Calculated properties

PBEsol on HSE06 geometries predicts that Au replacing Si (AuSi) in 4H-SiC (4H polytype, charge 0, spin 3/2, on the hexagonal site of Si, about C3v symmetry, nucleus: Si with 4 C at 1.86 to 1.88 Å, 3.11 Å from the atom with the most spin, mean of 3 alike) (remark: the isotropic part lacks core polarization) has an isotropic part of the ²⁹Si hyperfine tensor of 0.83 MHz and a b(²⁹Si) (A∥ = a + 2b) of -0.34 MHz.